1. Ca₂YNpN₄ (P2/m, #10): DFT (r2SCAN) unsigned on-site spin magnetic moment (Np, w/ SOC) 1.76 μB, net spin moment with SOC 1.90 μB per formula unit
2. Rb₂PbUS₄ (P2/m, #10): r2SCAN+rVV10 unsigned on-site spin magnetic moment (U, w/ SOC) 1.81 μB
3. V5Sb4 (I4/m): DFT (r2SCAN) unsigned on-site spin magnetic moment (V, w/ SOC) 1.84 μB, net spin moment with SOC 5.75 μB per formula unit
4. K₂Au₂NpSe₄ (C2/m, #12): r2SCAN+rVV10 unsigned on-site spin magnetic moment (Np, w/ SOC) 2.95 μB, net spin moment with SOC 2.88 μB per formula unit
5. Fe₂CoPtN (P4/mmm, #123): DFT (r2SCAN) unsigned on-site spin magnetic moment (Fe, w/ SOC) 2.77 μB, unsigned on-site spin magnetic moment (Co, w/ SOC) 1.52 μB, unsigned on-site spin magnetic moment (Pt, w/ SOC) 0.43 μB, net spin moment with SOC 7.79 μB per formula unit
6. CuPdTeO₆ (C2/c, #15): DFT (r2SCAN) unsigned on-site spin magnetic moment (Cu, w/ SOC) 0.69 μB
7. Rb₃CePu₂Se₆ (C2/m, #12): r2SCAN+rVV10 unsigned on-site spin magnetic moment (Ce, w/ SOC) 1.02 μB, unsigned on-site spin magnetic moment (Pu, w/ SOC) 4.65 μB, net spin moment with SOC 10.69 μB per formula unit
8. Fe₂RhPt (P4/mmm, #123): DFT (r2SCAN) unsigned on-site spin magnetic moment (Fe, w/ SOC) 3.34 μB
9. RbMnScTe3 (Cmcm): r2SCAN+rVV10 unsigned on-site spin magnetic moment (Mn, w/ SOC) 4.18 μB
10. CoIrZnAl (F-43m): DFT (r2SCAN) unsigned on-site spin magnetic moment (Co, w/ SOC) 1.23 μB
11. Rb₃UNp₃S₈ (R-3m, #166): r2SCAN+rVV10 unsigned on-site spin magnetic moment (U, w/ SOC) 2.02 μB, unsigned on-site spin magnetic moment (Np, w/ SOC) 3.44 μB, net spin moment with SOC 13.49 μB per formula unit
12. Ti₃Al₂Sn (Cmmm, #65): DFT (r2SCAN) unsigned on-site spin magnetic moment (Ti, w/ SOC) 0.47 μB
13. RaFeF₆ (C2/m, #12): r2SCAN+U unsigned on-site spin magnetic moment (Fe, w/ SOC) 3.27 μB, net spin moment with SOC 4.00 μB per formula unit
14. K₂CuPu₃O₁₂ (C2/m, #12): DFT (r2SCAN) unsigned on-site spin magnetic moment (Cu, w/ SOC) 0.54 μB
15. CoIr₂ (P-3m1, #164): DFT (r2SCAN) unsigned on-site spin magnetic moment (Co, w/ SOC) 1.99 μB, unsigned on-site spin magnetic moment (Ir, w/ SOC) 0.24 μB
16. ThPuS₂ (R-3m, #166): DFT (r2SCAN) unsigned on-site spin magnetic moment (Pu, w/ SOC) 4.69 μB
17. TlPbCeBr6 (P-31c): r2SCAN+U unsigned on-site spin magnetic moment (Ce, w/ SOC) 1.00 μB, net spin moment with SOC 0.99 μB per formula unit
18. Ac₅Nb₂O₁₂ (C2/m, #12): DFT (r2SCAN) unsigned on-site spin magnetic moment (Nb, w/ SOC) 0.21 μB
19. K₂PbPuCl₈ (P2/m, #10): r2SCAN+U unsigned on-site spin magnetic moment (Pu, w/ SOC) 3.68 μB, net spin moment with SOC 3.86 μB per formula unit
20. Ba₃U₂SnS₉ (P-3m1, #164): r2SCAN+rVV10 unsigned on-site spin magnetic moment (U, w/ SOC) 1.36 μB
21. ZrTiSn (P4/nmm, #129): DFT (r2SCAN) unsigned on-site spin magnetic moment (Ti, w/ SOC) 0.88 μB, net spin moment with SOC 1.05 μB per formula unit
22. Hf₂CoP₂ (P6₃/mmc, #194): DFT (r2SCAN) unsigned on-site spin magnetic moment (Co, w/ SOC) 0.69 μB
23. Tl₂Cr₂GeTe₆ (C2/m, #12): r2SCAN+rVV10 unsigned on-site spin magnetic moment (Cr, w/ SOC) 3.11 μB
24. UNi₂P₂ (I4/mmm, #139): DFT (r2SCAN) unsigned on-site spin magnetic moment (U, w/ SOC) 1.98 μB
25. TlPuO₂(CO₃) (P6₃/mmc, #194): r2SCAN+U unsigned on-site spin magnetic moment (Pu, w/ SOC) 2.35 μB
26. HfNi₅Pt₆ (Cmmm, #65): DFT (r2SCAN) unsigned on-site spin magnetic moment (Pt, w/ SOC) 0.21 μB, net spin moment with SOC 4.96 μB per formula unit
27. Ti₆MnTe₂ (P-62m, #189): DFT (r2SCAN) unsigned on-site spin magnetic moment (Mn, w/ SOC) 2.32 μB, net spin moment with SOC 3.07 μB per formula unit
28. HfTi₅Pt₆ (Cmmm, #65): DFT (r2SCAN) unsigned on-site spin magnetic moment (Hf, w/ SOC) 0.15 μB, net spin moment with SOC 0.10 μB per formula unit
29. Tl₃ScCr₂Se₆ (C2/m, #12): DFT (r2SCAN) unsigned on-site spin magnetic moment (Cr, w/ SOC) 2.97 μB, net spin moment with SOC 6.00 μB per formula unit
30. RbAmS₄ (P4/nbm, #125): r2SCAN+rVV10 unsigned on-site spin magnetic moment (Am, w/ SOC) 5.74 μB, net spin moment with SOC 5.84 μB per formula unit
31. TlCu(SO4)(OH) (P21/m): r2SCAN+rVV10 unsigned on-site spin magnetic moment (Cu, w/ SOC) 0.70 μB
32. Sc₆HfIn₅ (Immm, #71): DFT (r2SCAN) unsigned on-site spin magnetic moment (Sc, w/ SOC) 0.23 μB, unsigned on-site spin magnetic moment (Hf, w/ SOC) 0.44 μB, net spin moment with SOC 2.56 μB per formula unit